When the (11-20) surface plane of Ga3P2As [#156] (3.9 Å thick layer) is calculated with PBEsol, the average nearest-neighbor distance is 2.309 Å, the slab thickness d between the centres of the outermost atoms is 2.621 Å and the minimum atomic pair distance r_min is 2.284 Å.
We ran LDA on the (100) surface plane of TaNiAl2 [#119] (9.4 Å thick layer) and found that its average nearest-neighbor distance is 2.533 Å, its slab thickness d between the centres of the outermost atoms is 7.750 Å and its minimum atomic pair distance r_min is 2.415 Å.
When the (100) surface plane of Co2GaAs [#4] (9.3 Å thick layer) is calculated with PBE, the average nearest-neighbor distance is 2.324 Å, the slab thickness d between the centres of the outermost atoms is 8.752 Å and the minimum atomic pair distance r_min is 2.255 Å.
When the (11-20) surface plane of V2CSi [#166] (8.6 Å thick layer) is calculated with r2SCAN, the average nearest-neighbor distance is 2.118 Å, the slab thickness d between the centres of the outermost atoms is 7.377 Å and the minimum atomic pair distance r_min is 1.954 Å.
We ran r2SCAN on the (001) surface of scheelite-type NaO4I [I41/a] (14.7 Å film) and found that its average nearest-neighbor distance is 1.891 Å, its slab thickness d between the centres of the outermost atoms is 13.84 Å and its minimum atomic pair distance r_min is 1.770 Å.
We ran LDA on the (110) surface of chalcopyrite ZnGeAs2 [I-42d] (5.9 Å film) and found that its average nearest-neighbor distance is 2.391 Å, its slab thickness d between the centres of the outermost atoms is 4.577 Å and its minimum atomic pair distance r_min is 2.338 Å.
We ran PBE on the (11-20) surface plane of CuAl3 [#166] (5.7 Å thick layer) and found that its average nearest-neighbor distance is 2.578 Å, its slab thickness d between the centres of the outermost atoms is 4.252 Å and its minimum atomic pair distance r_min is 2.477 Å.
We ran PBE on the (010) surface of Fe3Co [Cmmm] (4.0 Å film) and found that its average nearest-neighbor distance is 2.409 Å, its slab thickness d between the centres of the outermost atoms is 1.993 Å and its minimum atomic pair distance r_min is 2.336 Å.
We ran PBE on the (100) surface plane of Pt2Ni3 [#12] (3.7 Å thick layer) and found that its average nearest-neighbor distance is 2.532 Å, its slab thickness d between the centres of the outermost atoms is 2.760 Å and its minimum atomic pair distance r_min is 2.520 Å.
We ran PBEsol on the (110) surface plane of B2 CoFe (11.9 Å thick layer) and found that its average nearest-neighbor distance is 2.403 Å, its slab thickness d between the centres of the outermost atoms is 10.01 Å and its minimum atomic pair distance r_min is 2.338 Å.
When the (100) surface plane of AlGa2PAs2 [#44] (6.0 Å thick layer) is calculated with PBE, the average nearest-neighbor distance is 2.406 Å, the slab thickness d between the centres of the outermost atoms is 4.539 Å and the minimum atomic pair distance r_min is 2.351 Å.
When the (001) surface of MgCuO2 [I41/amd] (6.8 Å film) is calculated with LDA, the average nearest-neighbor distance is 2.001 Å, the slab thickness d between the centres of the outermost atoms is 4.648 Å and the minimum atomic pair distance r_min is 2.000 Å.
We ran r2SCAN on the (10-11) surface plane of titanium dioxide [#180] (3.9 Å thick layer) and found that its average nearest-neighbor distance is 1.871 Å, its slab thickness d between the centres of the outermost atoms is 2.007 Å and its minimum atomic pair distance r_min is 1.868 Å.
We ran PBEsol on the (010) surface plane of antimony telluride [#71] (12.5 Å thick layer) and found that its average nearest-neighbor distance is 2.946 Å, its slab thickness d between the centres of the outermost atoms is 9.684 Å and its minimum atomic pair distance r_min is 2.910 Å.
When a 2D sheet of TiSnSe4 [#12] (1-layer) is calculated with PBE+D3(BJ), the average nearest-neighbor distance is 2.598 Å, the thickness between the outermost atoms is 3.186 Å, the unit-cell edge length a is 3.592 Å and the lattice parameter b is 6.560 Å.
When the (001) surface plane of BaPtSi [#198] (9.9 Å thick layer) is calculated with PBEsol, the average nearest-neighbor distance is 2.585 Å, the slab thickness d between the centres of the outermost atoms is 8.514 Å and the minimum atomic pair distance r_min is 2.301 Å.
When the (110) surface plane of Nb5CN4 [#87] (14.8 Å thick layer) is calculated with PBEsol, the average nearest-neighbor distance is 2.105 Å, the slab thickness d between the centres of the outermost atoms is 13.75 Å and the minimum atomic pair distance r_min is 1.998 Å.
We ran PBEsol on the (10-11) surface of Pt2Cu3 [R-3m] (6.9 Å film) and found that its average nearest-neighbor distance is 2.491 Å, its slab thickness d between the centres of the outermost atoms is 5.710 Å and its minimum atomic pair distance r_min is 2.440 Å.
When a (10-10) surface slab of indium nitride (approximately 12 Å thick, with Ga on the outermost In sites) is calculated with PBEsol, the average nearest-neighbor distance is 2.033 Å, the thickness between the outermost atoms is 9.717 Å and the shortest interatomic distance between a substituted site and the remainder of the film is 1.823 Å.
We ran PBEsol on the (11-20) surface plane of Nb2CN [#156] (4.9 Å thick layer) and found that its average nearest-neighbor distance is 1.994 Å, its slab thickness d between the centres of the outermost atoms is 3.463 Å and its minimum atomic pair distance r_min is 1.980 Å.
When the (010) surface plane of Ti2HfCN2 [#71] (4.4 Å thick layer) is calculated with PBE, the average nearest-neighbor distance is 2.120 Å, the slab thickness d between the centres of the outermost atoms is 2.280 Å and the minimum atomic pair distance r_min is 2.094 Å.
We ran PBEsol on the (001) surface plane of Ni3Ga4 [#12] (9.1 Å thick layer) and found that its average nearest-neighbor distance is 2.375 Å, its slab thickness d between the centres of the outermost atoms is 7.451 Å and its minimum atomic pair distance r_min is 2.349 Å.
When the (11-20) surface plane of YScInN3 [#156] (6.6 Å thick layer) is calculated with PBEsol, the average nearest-neighbor distance is 2.138 Å, the slab thickness d between the centres of the outermost atoms is 5.086 Å and the minimum atomic pair distance r_min is 2.052 Å.
We ran PBEsol on the (110) surface plane of Zn2SO [#123] (9.5 Å thick layer) and found that its average nearest-neighbor distance is 2.177 Å, its slab thickness d between the centres of the outermost atoms is 7.851 Å and its minimum atomic pair distance r_min is 1.992 Å.